dissociation of adsorbed W(CH$_3$)$_6$ into adsorbed W(CH$_2$)(CH$_3$)$_5$ and H on I-covered, Si-terminated tetragonal WSi$_2$(112) (4.8 I nm⁻²), A = 1.24 nm² by harmonic transition-state theory on rev-vdW-DF2 (remark: this method missed its lab check on clean surfaces' barriers; the surface itself rearranges; the layer rearranges into a higher form than its reference, and a lower one may exist; a lower path, on which other bonds change too, may exist; only an estimate, as no saddle converged; may be too fast, as any rise to the separated fragments isn't counted) → log₁₀ of the forward rate constant k$_f$ (s⁻¹) at 200 °C -14.0, log₁₀ of the forward rate constant k$_f$ (s⁻¹) at 300 °C -9.5, log₁₀ of the forward rate constant k$_f$ (s⁻¹) at 400 °C -6.3, log10 of the reactive sticking probability at 300 °C, assuming no blocking by the layer -23.1
the reaction CH3CHCHC* → CH3CCHC* + H* on Ir(100) by harmonic transition-state theory on RPBE//rev-vdW-DF2 → log₁₀ of the forward rate constant k$_f$ (s⁻¹) at 200 °C 6.1, log₁₀ of the forward rate constant k$_f$ (s⁻¹) at 300 °C 7.3, log₁₀ of the forward rate constant k$_f$ (s⁻¹) at 400 °C 8.1, log10 of the backward rate constant in site⁻¹ s⁻¹ at 300 °C and unit coverages 5.9
the reaction NH* + O* → OH* + N* on Al/Ru-terminated RuAl(110) by harmonic transition-state theory on rev-vdW-DF2 (remark: this method missed its lab check on barriers) → log10 k$_{fwd}$ (s⁻¹ per site, unit coverages) at 200 °C -0.4, log10 k$_{fwd}$ (s⁻¹ per site, unit coverages) at 300 °C 2.0, log10 k$_{fwd}$ (s⁻¹ per site, unit coverages) at 400 °C 3.7, log10 of the backward rate constant in site⁻¹ s⁻¹ at 300 °C and unit coverages 5.1
CH$_3$CH(CH$_3$)NCCH$_3$(ads) → CH$_3$CH(CH$_3$)NCCH$_2$(ads) + H(ads) on NiSi(010) (Ni/Si termination, b < a < c) by harmonic transition-state theory on rev-vdW-DF2 (remark: this method missed its lab check on barriers) → log₁₀ of the forward rate constant k$_f$ (s⁻¹) at 200 °C 4.1, log₁₀ of the forward rate constant k$_f$ (s⁻¹) at 300 °C 5.6, log₁₀ of the forward rate constant k$_f$ (s⁻¹) at 400 °C 6.7, log10 of the backward rate constant in site⁻¹ s⁻¹ at 300 °C and unit coverages 5.3
the reaction Cu(cod)* → Cu(cyclo[CCH2CH2CHCHCH2CH2CH])* + H* on Al/Cu-terminated θ-CuAl2(101), cod: 1,5-cyclooctadiene by harmonic transition-state theory on optB88-vdW//rev-vdW-DF2 (remark: the same calculation in rev-vdW-DF2 missed its lab check on barriers) → log₁₀ of the forward rate constant k$_f$ (s⁻¹) at 200 °C 1.5, log₁₀ of the forward rate constant k$_f$ (s⁻¹) at 300 °C 3.4, log₁₀ of the forward rate constant k$_f$ (s⁻¹) at 400 °C 4.8, log10 of the backward rate constant in site⁻¹ s⁻¹ at 300 °C and unit coverages 3.5
reaction AlH(CH$_3$)$_2$* → AlH(CH$_3$)* + CH$_3$* on Al/Ni-terminated NiAl(110) precovered with 3.2 CH$_2$CHCH$_2$ per nm², A = 0.94 nm² by harmonic transition-state theory on rev-vdW-DF2 (remark: this method missed its lab check on clean surfaces' barriers; the saddle has no imaginary mode on a rigid slab) → log₁₀ of the forward rate constant k$_f$ (s⁻¹) at 200 °C 8.8, log₁₀ of the forward rate constant k$_f$ (s⁻¹) at 300 °C 9.6, log₁₀ of the forward rate constant k$_f$ (s⁻¹) at 400 °C 10.1, log10 of the backward rate constant in site⁻¹ s⁻¹ at 300 °C and unit coverages 9.6, log10 of the reactive sticking probability at 300 °C, assuming no blocking by the layer 0.0
CH$_3$CH(CH$_3$)OH(ads) → CH$_3$CH(CH$_2$)OH(ads) + H(ads) on Mo(110) at a Br precoverage of 5.3 nm⁻², A = 1.12 nm² by harmonic transition-state theory on RPBE//rev-vdW-DF2 (remark: the layer rearranges into a higher form than its reference, and a lower one may exist; may be too fast, as any rise to the separated fragments isn't counted; the reactant is unbound in this method, so this means little) → log₁₀ of the forward rate constant k$_f$ (s⁻¹) at 200 °C 1.5, log₁₀ of the forward rate constant k$_f$ (s⁻¹) at 300 °C 3.5, log₁₀ of the forward rate constant k$_f$ (s⁻¹) at 400 °C 4.8
reaction Zr(CH3O)(MeCp)(CH3)* → Zr(CH3O)(MeCp)* + CH3* on Si-terminated ZrSi2(021) (axes c < a < b) by harmonic transition-state theory on optB88-vdW//rev-vdW-DF2 (remark: the same calculation in rev-vdW-DF2 missed its lab check on barriers; DFT didn't follow the whole path) → log₁₀ of the forward rate constant k$_f$ (s⁻¹) at 200 °C 8.4, log₁₀ of the forward rate constant k$_f$ (s⁻¹) at 300 °C 9.1, log₁₀ of the forward rate constant k$_f$ (s⁻¹) at 400 °C 9.6, log10 of the backward rate constant in site⁻¹ s⁻¹ at 300 °C and unit coverages 0.5
reaction H2O* + O* → 2 OH* on Al/Co-terminated CoAl(110) precovered with 6.6 AlCl per nm², A = 0.91 nm² by harmonic transition-state theory on RPBE//rev-vdW-DF2 (remark: an adsorbed state may be short-lived) → log10 k$_{fwd}$ (s⁻¹ per site, unit coverages) at 200 °C 10.0, log10 k$_{fwd}$ (s⁻¹ per site, unit coverages) at 300 °C 10.3, log10 k$_{fwd}$ (s⁻¹ per site, unit coverages) at 400 °C 10.6
decomposition of AlH(CH$_3$)$_2$* to Al(CH$_3$)$_2$* + H* on the Al/Ir termination of IrAl(110) in the presence of preadsorbed aluminum (3.9 atoms/nm²), A = 1.02 nm² by harmonic transition-state theory on optB88-vdW//rev-vdW-DF2 (remark: the same calculation in rev-vdW-DF2 missed its lab check on clean surfaces' barriers; it may split as it lands; no saddle was found on the path) → log₁₀ of the forward rate constant k$_f$ (s⁻¹) at 200 °C 11.1, log₁₀ of the forward rate constant k$_f$ (s⁻¹) at 300 °C 11.7, log₁₀ of the forward rate constant k$_f$ (s⁻¹) at 400 °C 12.2
reaction Ru(Me-amd)2(CO)2* + H* → Ru(Me-amd)(CO)2* + HMe-amd* on Ru(0001), HMe-amd: N,N'-dimethylacetamidine, Me-amd: N,N'-dimethylacetamidinate by harmonic transition-state theory on r²SCAN+rVV10//rev-vdW-DF2 (remark: the same calculation in rev-vdW-DF2 missed its lab check on barriers; the saddle is only one stage's, and another may be higher; the barrier may be far too high, as the path may not begin at the reactant's lowest pose; DFT didn't follow the whole path) → log10 k$_{fwd}$ (s⁻¹ per site, unit coverages) at 200 °C -6.3, log10 k$_{fwd}$ (s⁻¹ per site, unit coverages) at 300 °C -2.5, log10 k$_{fwd}$ (s⁻¹ per site, unit coverages) at 400 °C 0.2
elementary step AlF$_3$* + * → AlF$_2$* + F* on Pt(111) by harmonic transition-state theory on r²SCAN+rVV10//rev-vdW-DF2 (remark: the same calculation in rev-vdW-DF2 missed its lab check on barriers) → log₁₀ of the forward rate constant k$_f$ (s⁻¹) at 200 °C -0.4, log₁₀ of the forward rate constant k$_f$ (s⁻¹) at 300 °C 1.9, log₁₀ of the forward rate constant k$_f$ (s⁻¹) at 400 °C 3.5, log10 of the backward rate constant in site⁻¹ s⁻¹ at 300 °C and unit coverages 11.9, log10 of the reaction probability per gas-surface collision at 300 °C -2.2
reaction Rh(C2H4)(Cp)* → Rh(Cp)* + C2H4* on Rh(100) by harmonic transition-state theory on r²SCAN+rVV10//rev-vdW-DF2 (remark: the same calculation in rev-vdW-DF2 missed its lab check on barriers; a bond is so stretched that an adsorbate may be little more than its pieces; a pose with a barely broken bond is lower; the barrier may be far too high, as the path may not begin at the reactant's lowest pose) → log₁₀ of the forward rate constant k$_f$ (s⁻¹) at 200 °C 5.3, log₁₀ of the forward rate constant k$_f$ (s⁻¹) at 300 °C 6.6, log₁₀ of the forward rate constant k$_f$ (s⁻¹) at 400 °C 7.5
Si$_3$H$_8$* ⟶ SiH$_3$SiH$_2$* + SiH$_3$* on Co/Si-terminated CoSi(100) with an Cl areal density of 8.5 atoms per nm², A = 1.17 nm² by harmonic transition-state theory on RPBE//rev-vdW-DF2 (remark: the surface itself rearranges; it may split as it lands; no saddle, and the path may rise further; the reactant is unbound in this method, so this means little) → log₁₀ of the forward rate constant k$_f$ (s⁻¹) at 200 °C -22.9, log₁₀ of the forward rate constant k$_f$ (s⁻¹) at 300 °C -17.5, log₁₀ of the forward rate constant k$_f$ (s⁻¹) at 400 °C -13.6
reaction Al(CH$_3$)$_2$Cl* → Al(CH$_3$)$_2$* + Cl* on Al-terminated Al$_3$Ti(110) precovered with 3.6 CH$_3$CH(CH$_3$)O per nm², A = 1.4 nm² by harmonic transition-state theory on optB88-vdW//rev-vdW-DF2 (remark: the same calculation in rev-vdW-DF2 missed its lab check on clean surfaces' barriers; the layer rearranges into a higher form than its reference, and a lower one may exist; an adsorbed state may be short-lived; the saddle has no imaginary mode on a rigid slab; may be too fast, as any rise to the separated fragments isn't counted) → log₁₀ of the forward rate constant k$_f$ (s⁻¹) at 200 °C 6.4, log₁₀ of the forward rate constant k$_f$ (s⁻¹) at 300 °C 7.4, log₁₀ of the forward rate constant k$_f$ (s⁻¹) at 400 °C 8.1
decomposition of adsorbed Al(N(CH$_3$)$_2$)F$_2$ to adsorbed AlF$_2$ and N(CH$_3$)$_2$ on aluminum-terminated Ni$_2$Al$_3$(10$\bar{1}$1) by harmonic transition-state theory on rev-vdW-DF2 (remark: this method missed its lab check on barriers; the barrier may be far too high, as the path may not begin at the reactant's lowest pose) → log₁₀ of the forward rate constant k$_f$ (s⁻¹) at 200 °C 2.1, log₁₀ of the forward rate constant k$_f$ (s⁻¹) at 300 °C 4.0, log₁₀ of the forward rate constant k$_f$ (s⁻¹) at 400 °C 5.4, log10 of the backward rate constant in site⁻¹ s⁻¹ at 300 °C and unit coverages 6.8, log10 of the reaction probability per gas-surface collision at 300 °C 0.0
step Al(CH$_3$)$_3$Cl* + ZrCl$_3$* → Al(CH$_3$)$_2$Cl* + Zr(CH$_3$)Cl$_3$* on ZrAl$_3$(110) (D0_23 structure, Al-terminated) by harmonic transition-state theory on RPBE//rev-vdW-DF2 (remark: the path's real top is probably higher; only an estimate, as no saddle converged) → log10 k$_{fwd}$ (s⁻¹ per site, unit coverages) at 200 °C 10.1, log10 k$_{fwd}$ (s⁻¹ per site, unit coverages) at 300 °C 10.5, log10 k$_{fwd}$ (s⁻¹ per site, unit coverages) at 400 °C 10.8, log10 of the backward rate constant in site⁻¹ s⁻¹ at 300 °C and unit coverages 5.9
reaction HfH(cyclo[CCHCHCHCH])Cp(NH)Cl* → HfH(cyclo[CCHCHCHCH])(NH)Cl* + (Cp)* on Hf/N-terminated HfN(100) by harmonic transition-state theory on optB88-vdW//rev-vdW-DF2 (remark: the same calculation in rev-vdW-DF2 missed its lab check on barriers) → log₁₀ of the forward rate constant k$_f$ (s⁻¹) at 200 °C -2.4, log₁₀ of the forward rate constant k$_f$ (s⁻¹) at 300 °C 0.3, log₁₀ of the forward rate constant k$_f$ (s⁻¹) at 400 °C 2.2, log10 of the backward rate constant in site⁻¹ s⁻¹ at 300 °C and unit coverages -1.4
dissociation of adsorbed Al(CH$_3$)$_3$I into adsorbed Al(CH$_3$)$_2$I and CH$_3$ on Al/Cu-terminated η2-CuAl(001) (axis setting b < c < a) by harmonic transition-state theory on r²SCAN+rVV10//rev-vdW-DF2 (remark: the same calculation in rev-vdW-DF2 missed its lab check on barriers) → log₁₀ of the forward rate constant k$_f$ (s⁻¹) at 200 °C 8.5, log₁₀ of the forward rate constant k$_f$ (s⁻¹) at 300 °C 9.3, log₁₀ of the forward rate constant k$_f$ (s⁻¹) at 400 °C 9.9, log10 of the backward rate constant in site⁻¹ s⁻¹ at 300 °C and unit coverages 2.7
elementary reaction in which adsorbed [CH$_3$][N]1[Si]2[N]([CH$_3$])[C]12[CH$_3$] forms adsorbed cyclo[C(CH$_3$)(NCH$_3$)N(CH$_3$)Si] on Co(0001) by harmonic transition-state theory on optB88-vdW//rev-vdW-DF2 (remark: the same calculation in rev-vdW-DF2 missed its lab check on barriers; further bonds break past the saddle) → log₁₀ of the forward rate constant k$_f$ (s⁻¹) at 200 °C 1.9, log₁₀ of the forward rate constant k$_f$ (s⁻¹) at 300 °C 3.4, log₁₀ of the forward rate constant k$_f$ (s⁻¹) at 400 °C 4.4
dissociation of adsorbed MoO$_2$Cl$_2$ into adsorbed MoOCl$_2$ and O on Cl-covered, Si-terminated tetragonal MoSi$_2$(112) (4.8 Cl nm⁻²), A = 1.24 nm² by harmonic transition-state theory on rev-vdW-DF2 (remark: this method missed its lab check on clean surfaces' barriers; the surface itself rearranges; the layer rearranges into a higher form than its reference, and a lower one may exist; the saddle has no imaginary mode on a rigid slab; may be too fast, as any rise to the separated fragments isn't counted) → log₁₀ of the forward rate constant k$_f$ (s⁻¹) at 200 °C 9.2, log₁₀ of the forward rate constant k$_f$ (s⁻¹) at 300 °C 9.8, log₁₀ of the forward rate constant k$_f$ (s⁻¹) at 400 °C 10.2
H loss from Si$_3$H$_8$* to give SiH$_3$SiH$_2$SiH$_2$* and H* on the Si-terminated (111) facet of NiSi$_2$ already carrying 8.7 Cl adatoms per nm², A = 1.15 nm² by harmonic transition-state theory on optB88-vdW//rev-vdW-DF2 (remark: the same calculation in rev-vdW-DF2 missed its lab check on clean surfaces' barriers; the surface itself rearranges; the layer rearranges into a higher form than its reference, and a lower one may exist) → log₁₀ of the forward rate constant k$_f$ (s⁻¹) at 200 °C -5.7, log₁₀ of the forward rate constant k$_f$ (s⁻¹) at 300 °C -2.7, log₁₀ of the forward rate constant k$_f$ (s⁻¹) at 400 °C -0.5, log10 of the backward rate constant in site⁻¹ s⁻¹ at 300 °C and unit coverages 6.1, log10 of the reactive sticking probability at 300 °C, assuming no blocking by the layer -14.7
elementary step Ti(N(CH$_3$)$_2$)4* → Ti(N(CH$_3$)$_2$)3* + N(CH$_3$)$_2$* on an I-precovered (5.5 nm⁻²) Si-terminated C54-TiSi$_2$(111) slab, A = 1.82 nm² by harmonic transition-state theory on rev-vdW-DF2 (remark: this method missed its lab check on clean surfaces' barriers; the barrier may be too high, as the path starts above the reactants' lowest state; the layer rearranges into a higher form than its reference, and a lower one may exist; may be too fast, as any rise to the separated fragments isn't counted) → log₁₀ of the forward rate constant k$_f$ (s⁻¹) at 200 °C 4.9, log₁₀ of the forward rate constant k$_f$ (s⁻¹) at 300 °C 5.8, log₁₀ of the forward rate constant k$_f$ (s⁻¹) at 400 °C 6.4
elementary step RuCl2(CO)3* → RuCl(CO)3* + Cl* on RuSi(110) (CsCl structure, Ru/Si termination) precovered with 4.1 I nm⁻², cell cross-section 0.97 nm^2 by harmonic transition-state theory on rev-vdW-DF2 (remark: this method missed its lab check on clean surfaces' barriers; may be too fast, as any rise to the separated fragments isn't counted) → log₁₀ of the forward rate constant k$_f$ (s⁻¹) at 200 °C 4.3, log₁₀ of the forward rate constant k$_f$ (s⁻¹) at 300 °C 5.8, log₁₀ of the forward rate constant k$_f$ (s⁻¹) at 400 °C 6.9
the reaction Sc(Me-amd)3* → Sc(Me-amd)2* + Me-amd* on Al/Sc-terminated Al3Sc(111) precovered with 10.3 Sc per nm², 2.03 nm² cell, Me-amd: N,N'-dimethylacetamidinate by harmonic transition-state theory on rev-vdW-DF2 (remark: this method missed its lab check on clean surfaces' barriers; the surface itself rearranges; the program warned about an electronic state; may be too fast, as any rise to the separated fragments isn't counted) → log₁₀ of the forward rate constant k$_f$ (s⁻¹) at 200 °C 10.4, log₁₀ of the forward rate constant k$_f$ (s⁻¹) at 300 °C 10.8, log₁₀ of the forward rate constant k$_f$ (s⁻¹) at 400 °C 11.2, log10 of the reaction probability per gas-surface collision at 300 °C 0.0
Hf(CH$_3$)$_2$(ads) → Hf(CH$_3$)(ads) + CH$_3$(ads) on HfSi(210) (Si termination, cell axes b < c < a) by harmonic transition-state theory on rev-vdW-DF2 (remark: this method missed its lab check on barriers) → log₁₀ of the forward rate constant k$_f$ (s⁻¹) at 200 °C -2.2, log₁₀ of the forward rate constant k$_f$ (s⁻¹) at 300 °C 0.4, log₁₀ of the forward rate constant k$_f$ (s⁻¹) at 400 °C 2.2, log10 of the backward rate constant in site⁻¹ s⁻¹ at 300 °C and unit coverages 9.9
surface decomposition of SiIN(CH$_3$)$_2$* to SiN(CH$_3$)$_2$* + I* on the Si termination of Mo$_5$Si$_3$(110) by harmonic transition-state theory on optB88-vdW//rev-vdW-DF2 (remark: the same calculation in rev-vdW-DF2 missed its lab check on barriers) → log₁₀ of the forward rate constant k$_f$ (s⁻¹) at 200 °C 10.9, log₁₀ of the forward rate constant k$_f$ (s⁻¹) at 300 °C 11.3, log₁₀ of the forward rate constant k$_f$ (s⁻¹) at 400 °C 11.5, log10 of the backward rate constant in site⁻¹ s⁻¹ at 300 °C and unit coverages 4.4
the reaction Al(CH3)2Cl* → Al(CH3)Cl* + CH3* on Al-terminated γ-TiAl(110) precovered with 8.8 Cl per nm², 1.37 nm² cell by harmonic transition-state theory on rev-vdW-DF2 (remark: this method missed its lab check on clean surfaces' barriers; the surface itself rearranges; the layer rearranges into a lower form than its reference; an adsorbed state may be short-lived; the layer has a lower arrangement that the search missed; the barrier may be far too high, as the path may not begin at the reactant's lowest pose; the saddle has no imaginary mode on a rigid slab; counts from the reactant's rearranged layer; the top may be too high, as its layer is in a higher form than the reactant's; the search may have missed a lower arrangement of the layer; may include a further rebuilding of the surface; the layer is metastable; the saddle is mainly another motion than the bond's breaking; may be too fast, as any rise to the separated fragments isn't counted) → log₁₀ of the forward rate constant k$_f$ (s⁻¹) at 200 °C -8.7, log₁₀ of the forward rate constant k$_f$ (s⁻¹) at 300 °C -5.5, log₁₀ of the forward rate constant k$_f$ (s⁻¹) at 400 °C -3.3
elementary step SiH$_2$OC(CH$_3$)(CHC(CH$_3$)(O))* → acac* + SiH$_2$* over the Co/Si-terminated CoSi$_2$(110) slab, acac: acetylacetonate by harmonic transition-state theory on rev-vdW-DF2 (remark: this method missed its lab check on barriers) → log₁₀ of the forward rate constant k$_f$ (s⁻¹) at 200 °C 4.2, log₁₀ of the forward rate constant k$_f$ (s⁻¹) at 300 °C 5.9, log₁₀ of the forward rate constant k$_f$ (s⁻¹) at 400 °C 7.1, log10 of the backward rate constant in site⁻¹ s⁻¹ at 300 °C and unit coverages 7.6
reaction Pt(CH3)2(CO)2* → Pt(CH3)(CO)2* + CH3* on Si-terminated PtSi(011) (axes b < a < c) precovered with 5.7 Cl per nm², A = 1.58 nm² by harmonic transition-state theory on rev-vdW-DF2 (remark: this method missed its lab check on clean surfaces' barriers; the surface itself rearranges; may be too fast, as any rise to the separated fragments isn't counted) → log₁₀ of the forward rate constant k$_f$ (s⁻¹) at 200 °C -7.7, log₁₀ of the forward rate constant k$_f$ (s⁻¹) at 300 °C -4.4, log₁₀ of the forward rate constant k$_f$ (s⁻¹) at 400 °C -2.0